formula	symmetry	system	theory	largest moment of an atom by PBEsol+U+V [μB]
perovskite VLaO3	Pnma	element: V	PBEsol+U+V (U and V by linear response)	1.52
calcium vanadium oxide CaV4O8	C2/m	element: V	PBEsol+U+V (U and V by linear response)	1.51
monoclinic NbAlO4	C2/m	element: Nb	PBEsol+U+V (U and V by linear response)	0.00
V2NiTe2O10	P-1	element: V	PBEsol+U+V (U and V by linear response)	1.72
Cu2NiTeO6	I212121	element: Cu	PBEsol+U+V (U and V by linear response)	1.69
Li2FeAlO4	C2221	element: Fe	PBEsol+U+V (U and V by linear response)	3.70
magnesium molybdenum oxide MgMo2O4	Fd-3m	element: Mo	PBEsol+U+V (U and V by linear response)	1.73